We ran LAK on r²SCAN geometries on an O atom (bonded to 2 Ga and 1 Zn; to 3 Ga and 1 Zn without the defect; 3.39 Å from the defect) at an O vacancy (charge +2; the missing O was bonded to 2 Ga and 1 Zn; nearest metals Ga at 1.8 Å, Zn at 2.0 Å, Ga at 2.1 Å, Ga at 3.3 Å and Ga at 3.7 Å) in low-density amorphous structure of InGaZnO4 at 5.53 grams per cubic centimetre (remark: such values missed their lab check; a learned potential made the glass) and found that its C_Q(¹⁷O) is 4.79 MHz.